Q: What does GGA-PBE give for FeTiH2 [Cmmm] (relaxed from Cmmm)?
A: The calculated band gap Eg is 0.00 eV.